First-principles data

Compound  Symmetry  System  Theory  Result
Na2HgO2  I4/mmm, No. 139  -1.5% biaxial strain in the (001) plane  DFT (PBEsol)  second-order elastic constant C33 172.6 GPa; second-order elastic constant C44 13.49 GPa; E(ε) − E(0) 2.118 meV per atom; mean biaxial stress (tension positive) -1.453 GPa; isotropic Poisson ratio (VRH) 0.296; longitudinal wave velocity of the polycrystalline aggregate 3.747 km/s
tungsten ditelluride  R3m, No. 160  -  rev-vdW-DF2  second-order elastic constant C33 40.19 GPa; second-order elastic constant C44 16.97 GPa; isotropic Poisson ratio (VRH) 0.206